Calculated properties

compound	symmetry	system	functional	remark	result	experiment
SrMnSn intermetallic	P4/nmm	pressure: 1.5 GPa	DFT-PBEsol	-	maximum spin magnetic moment on a single atom 3.567 μ_B	-
alpha-oxygen	C2/m	-3% biaxial strain parallel to (100)	r²SCAN0	-	maximum spin magnetic moment on a single atom 0.851 μ_B	-
Cs4IrS4 (cesium iridium sulfide)	C2/m	+3% uniaxial deformation along [100], cell otherwise fixed	DFT-HSE06	not the ground state	maximum spin magnetic moment on a single atom 1.478 μ_B; strain energy per atom 2.835 meV per atom; longitudinal stress in uniaxial tension (+) or compression (−) 0.795 GPa	-
Ba2CoZnO2S2	P3m1	-	DFT-PBEsol	-	maximum spin magnetic moment on a single atom 2.312 μ_B	-
Sr2CoGa2O6 (strontium cobalt gallium oxide)	C2/m	-	DFT-PBEsol	-	maximum spin magnetic moment on a single atom 2.526 μ_B	-
Eu4Sn3S2Te5	Cm	-	DFT-PBEsol	-	maximum spin magnetic moment on a single atom 6.607 μ_B	-
BaMnOsO6 (barium manganese osmium oxide)	P312	-4.5% biaxial strain parallel to (0001)	r²SCAN-L	-	maximum spin magnetic moment on a single atom 2.671 μ_B	-
manganous fluoride (MnF2)	P4/nbm	-	B3LYP	-	maximum spin magnetic moment on a single atom 4.642 μ_B	MnF2 (rutile, P42/mnm): ordered moment 5 μB (for Mn)
RuIr3Co4 intermetallic	C2/m	magnetic moments in a 120° spiral	SOGGA	-	maximum spin magnetic moment on a single atom 0.619 μ_B	-
PbFe4As10O22	P-1	-	rVV10	not the ground state	maximum spin magnetic moment on a single atom 3.921 μ_B	-
Rb3RhO4 (rubidium rhodium oxide)	I4/mmm	-2% uniaxial deformation along [100]	DFT-r2SCAN	-	maximum spin magnetic moment on a single atom 0.932 μ_B; strain energy per atom 1.801 meV per atom; longitudinal stress in uniaxial tension (+) or compression (−) -1.393 GPa	-
Ni2CoGaO6	R3	-	DFT-r2SCAN	-	maximum spin magnetic moment on a single atom 1.442 μ_B	-